Calculated properties

GeAsSe [Pnna]
functional: r²SCAN+rVV10 with HSE06 band edges
p-type pinning level above the valence band edge: 0.41 eV

Li2PdO2 [Immm]
functional: r²SCAN with HSE06 band edges
remark: only lower bounds
p-type pinning level above the valence band edge: -0.38 eV
n-type doping limit below the CBM: 1.24 eV

Ba(NO3)Cl [Pnma]
functional: r²SCAN with HSE06 band edges
remark: only lower bounds
p-type pinning level above the valence band edge: 2.37 eV

CuAlTeS [Cc]
functional: r²SCAN with HSE06 band edges
p-type pinning level above the valence band edge: -0.05 eV
n-type doping limit below the CBM: 1.37 eV

beta-GeSe2
functional: r²SCAN+rVV10 with HSE06 band edges
remark: only lower bounds
p-type pinning level above the valence band edge: 0.01 eV
n-type doping limit below the CBM: -0.10 eV

SrZnAsF [P4/nmm]
functional: r²SCAN with HSE06 band edges
p-type pinning level above the valence band edge: -0.79 eV
n-type doping limit below the CBM: 0.26 eV

AgCu3O2 [R-3m]
functional: r²SCAN with HSE06 band edges
remark: only lower bounds
p-type pinning level above the valence band edge: -0.14 eV
n-type doping limit below the CBM: 0.47 eV

KB21H18 [C2]
functional: r²SCAN with HSE06 band edges
remark: only lower bounds
p-type pinning level above the valence band edge: 1.31 eV

Zn4P6N12S [I-43m]
functional: r²SCAN with HSE06 band edges
p-type pinning level above the valence band edge: 1.02 eV
n-type doping limit below the CBM: 2.48 eV

SrAlF5 [P21/c]
functional: r²SCAN with HSE06 band edges
remark: only lower bounds
p-type pinning level above the valence band edge: 0.62 eV

SrCu2GeS4 [P3221]
functional: r²SCAN with HSE06 band edges
p-type pinning level above the valence band edge: -0.22 eV
n-type doping limit below the CBM: 1.13 eV

GaAlTe3 [Cc]
functional: r²SCAN+rVV10 with HSE06 band edges
p-type pinning level above the valence band edge: -0.17 eV
n-type doping limit below the CBM: 0.02 eV

perovskite CaZrS3 [Pnma]
functional: r²SCAN with HSE06 band edges
p-type pinning level above the valence band edge: 0.93 eV
n-type doping limit below the CBM: -0.28 eV

Ba2Mg3F10 [C2/m]
functional: r²SCAN with HSE06 band edges
remark: only lower bounds
p-type pinning level above the valence band edge: 0.39 eV

Hg2GeO4 [Fddd]
functional: r²SCAN+rVV10 with HSE06 band edges
p-type pinning level above the valence band edge: 0.77 eV
n-type doping limit below the CBM: -0.87 eV

BaCaO2 [Pnma]
functional: r²SCAN with HSE06 band edges
remark: only lower bounds
p-type pinning level above the valence band edge: 0.24 eV
n-type doping limit below the CBM: -0.12 eV

InGa2Te3 [C2/m]
functional: r²SCAN+rVV10 with HSE06 band edges
p-type pinning level above the valence band edge: -0.47 eV
n-type doping limit below the CBM: 0.02 eV

ScTaO4 [Pnc2]
functional: r²SCAN with HSE06 band edges
p-type pinning level above the valence band edge: 2.13 eV
n-type doping limit below the CBM: 0.43 eV

BeAl2SiN4 [I-42m]
functional: r²SCAN with HSE06 band edges
p-type pinning level above the valence band edge: 2.48 eV
n-type doping limit below the CBM: 0.21 eV

LiNb3O8 [Cmcm]
functional: r²SCAN with HSE06 band edges
p-type pinning level above the valence band edge: 2.25 eV

ordered MgSn0.5Si0.5P2 [I-4]
functional: r²SCAN with HSE06 band edges
p-type pinning level above the valence band edge: 0.75 eV
n-type doping limit below the CBM: 0.27 eV

YSnF7 [P21/c]
functional: r²SCAN with HSE06 band edges
remark: only lower bounds
p-type pinning level above the valence band edge: 0.47 eV
n-type doping limit below the CBM: 1.30 eV

tuite (Ca3(PO4)2)
functional: r²SCAN with HSE06 band edges
p-type pinning level above the valence band edge: 1.55 eV
n-type doping limit below the CBM: 3.05 eV

InGa2N3 [Cmc21]
functional: r²SCAN with HSE06 band edges
p-type pinning level above the valence band edge: 0.07 eV
n-type doping limit below the CBM: -1.45 eV

Ba5SrO6 [C2/m]
functional: r²SCAN with HSE06 band edges
p-type pinning level above the valence band edge: 0.38 eV
n-type doping limit below the CBM: -0.53 eV

ordered InAs0.75P0.25 [P-43m]
functional: r²SCAN+rVV10 with HSE06 band edges
p-type pinning level above the valence band edge: -0.54 eV
n-type doping limit below the CBM: -1.12 eV

Sr2SnS4 [Ama2]
functional: r²SCAN+rVV10 with HSE06 band edges
p-type pinning level above the valence band edge: 0.96 eV
n-type doping limit below the CBM: 1.12 eV

ZrGeO4 [I41/a]
functional: r²SCAN with HSE06 band edges
p-type pinning level above the valence band edge: 1.25 eV

orthorhombic perovskite BiInO3 [Pna21]
functional: r²SCAN with HSE06 band edges
p-type pinning level above the valence band edge: 1.08 eV
n-type doping limit below the CBM: 1.37 eV

SrAs2O6 [P-31m]
functional: r²SCAN with HSE06 band edges
p-type pinning level above the valence band edge: 1.55 eV
n-type doping limit below the CBM: 0.85 eV

ordered Ge0.5Si0.5O2 [P3121]
functional: r²SCAN with HSE06 band edges
remark: only lower bounds
p-type pinning level above the valence band edge: 0.93 eV
n-type doping limit below the CBM: 0.25 eV

Sn(SO3)2 [P21/c]
functional: r²SCAN with HSE06 band edges
remark: only lower bounds
p-type pinning level above the valence band edge: 0.58 eV